1. U3Pt4 [R-3]: r²SCAN plasma frequency 2.35 eV, rms Fermi velocity 1.84 ×10⁵ m/s, resistivity times mean free path 19.9 ×10⁻¹⁶ Ω m², lowest plasma frequency 2.05 eV, highest plasma frequency 2.86 eV, resistivity times mean free path along best axis 14.5 ×10⁻¹⁶ Ω m²
2. CsYGeBr6 [P312]: r²SCAN+rVV10 mean Bader basin volume (Cs) 40.0 Å³, mean Bader basin volume (Y) 14.8 Å³, mean Bader basin volume (Ge) 17.5 Å³, mean Bader basin volume (Br) 41.3 Å³
3. Y2Fe3Sn5 [C2/m]: r²SCAN mean Bader charge (Y) 1.61 e, mean Bader charge (Fe) -0.19 e, mean Bader charge (Sn) -0.53 e
4. ζ′-Au5Sn: r²SCAN states at the Fermi level 0.28 per eV per atom
5. BaCo2SbF8 [P-1]: HSE sizes of the largest moments within atomic spheres (Co) 2.35 μB
6. RbAgH2Cl4 [I222]: r²SCAN+rVV10 energy above hull 32 meV/atom, cohesive energy 2.79 eV/atom, density 3.07 g/cm³
7. Sr3CrSbO7 [I4mm]: r²SCAN+U calculated band gap 0.8 eV
8. RaHoAgS3 [C2/m]: r²SCAN+rVV10 formation energy -1.9 eV/atom